## hafnium thallium boride (Hf₂Tl₂B) [P3̄m1, no. 164], face: (0 0 1)
r2SCAN, with faces that PET-OMat relaxed and DFT didn't results
E_form (5 nm NP, MLFF-only slab relaxation): -0.173 eV atom⁻¹